Calculated properties

compound; system; method; remark; result
Al(C2H5)3Cl* → Al(C2H5)3* + Cl* over the clean Al-terminated D023-ZrAl3(110) surface; -; harmonic transition-state theory on r2SCAN+rVV10//rev-vdW-DF2; "the same calculation in rev-vdW-DF2 missed its lab check on barriers; only an estimate, as no saddle converged; further bonds break past the saddle"; "200 °C forward rate constant, log10(k/s⁻¹) 8.9; 300 °C forward rate constant, log10(k/s⁻¹) 9.6; 400 °C forward rate constant, log10(k/s⁻¹) 10.2; log10 of the site-normalized backward rate constant in s⁻¹ at unit coverages, 300 °C 5.5"
transfer of one nitrogen atom from adsorbed MoN(CO)2 to the Mo/N-terminated β-Mo2N(001) surface to leave adsorbed Mo(CO)2; -; harmonic transition-state theory on rev-vdW-DF2; this method missed its lab check on barriers; "200 °C forward rate constant, log10(k/s⁻¹) 5.4; 300 °C forward rate constant, log10(k/s⁻¹) 6.8; 400 °C forward rate constant, log10(k/s⁻¹) 7.8"
the reaction Rh(C2H4)2(acac)* + O* → Rh(CH3C(O)CHC(CH2)O)(C2H4)2* + OH* on Rh(100); acac: acetylacetonate; harmonic transition-state theory on RPBE//rev-vdW-DF2; -; "base-10 logarithm of the per-site forward rate constant in s⁻¹ at 200 °C and unit coverages 2.4; base-10 logarithm of the per-site forward rate constant in s⁻¹ at 300 °C and unit coverages 4.2; base-10 logarithm of the per-site forward rate constant in s⁻¹ at 400 °C and unit coverages 5.4; log10 of the site-normalized backward rate constant in s⁻¹ at unit coverages, 300 °C -1.5"
reaction Cu(cyclo[CCHCHCHCH])(P(CH3)3)* → Cu(P(CH3)3)* + cyclo[CCHCHCHCH]* on Al-terminated θ-CuAl2(001); -; harmonic transition-state theory on rev-vdW-DF2; "this method missed its lab check on barriers; no saddle, as the path falls straight to the products"; "200 °C forward rate constant, log10(k/s⁻¹) 11.8; 300 °C forward rate constant, log10(k/s⁻¹) 11.8; 400 °C forward rate constant, log10(k/s⁻¹) 11.9; log10 of the site-normalized backward rate constant in s⁻¹ at unit coverages, 300 °C 5.8"
the reaction Ta(CH3)3Cl2* + Al* → Ta(CH3)3Cl* + AlCl* on Al-terminated Al3Ta(110) precovered with 17.2 Al per nm²; 1.4 nm² cell; harmonic transition-state theory on r2SCAN+rVV10//rev-vdW-DF2; "the same calculation in rev-vdW-DF2 missed its lab check on clean surfaces' barriers; a lower path, on which other bonds change too, may exist; may be too fast, as any rise to the separated fragments isn't counted"; "base-10 logarithm of the per-site forward rate constant in s⁻¹ at 200 °C and unit coverages 6.6; base-10 logarithm of the per-site forward rate constant in s⁻¹ at 300 °C and unit coverages 7.4; base-10 logarithm of the per-site forward rate constant in s⁻¹ at 400 °C and unit coverages 8.0"
the reaction MoH2Cp2* → MoH2(cyclo[CCHCHCHCH])(Cp)* + H* on Mo(321) precovered with 6.6 CO per nm²; 1.67 nm² cell; harmonic transition-state theory on r2SCAN+rVV10//rev-vdW-DF2; "the same calculation in rev-vdW-DF2 missed its lab check on clean surfaces' barriers; an adsorbate's ring lies on the surface, and has nearly left its metal; the barrier may be too low, as DFT didn't follow the whole path; DFT didn't follow the whole path; may be too fast, as any rise to the separated fragments isn't counted"; "200 °C forward rate constant, log10(k/s⁻¹) 8.8; 300 °C forward rate constant, log10(k/s⁻¹) 9.6; 400 °C forward rate constant, log10(k/s⁻¹) 10.1"
reaction TiCpCl3* → TiCpCl2* + Cl* on Si-terminated C54-TiSi2(111) precovered with 8.8 Si per nm²; lateral cell area: 1.36 nm²; harmonic transition-state theory on r2SCAN+rVV10//rev-vdW-DF2; "the same calculation in rev-vdW-DF2 missed its lab check on clean surfaces' barriers; may be too fast, as any rise to the separated fragments isn't counted"; "200 °C forward rate constant, log10(k/s⁻¹) 8.5; 300 °C forward rate constant, log10(k/s⁻¹) 9.1; 400 °C forward rate constant, log10(k/s⁻¹) 9.6; log10 of the reaction probability per incident gas molecule at 300 °C -3.3"
MoCl4* + SiI3* → MoCl3* + SiClI3* on Mo/Si-terminated t-MoSi2(110); -; harmonic transition-state theory on r2SCAN+rVV10//rev-vdW-DF2; the same calculation in rev-vdW-DF2 missed its lab check on barriers; "base-10 logarithm of the per-site forward rate constant in s⁻¹ at 200 °C and unit coverages -1.3; base-10 logarithm of the per-site forward rate constant in s⁻¹ at 300 °C and unit coverages 1.3; base-10 logarithm of the per-site forward rate constant in s⁻¹ at 400 °C and unit coverages 3.0; log10 of the site-normalized backward rate constant in s⁻¹ at unit coverages, 300 °C 8.2"